Simulation summary

BEEF-vdW predicts that an indium-on-tungsten substitution (site 2 of 2) in monoclinic tungsten trioxide (P2_1/c, no. 14) (1 in 8) has a largest local spin magnetic moment μ_spin of 0.484 μ_B. PBEsol predicts that La4MnOSe6 (P63mc) has a largest local spin magnetic moment μ_spin of 4.176 μ_B.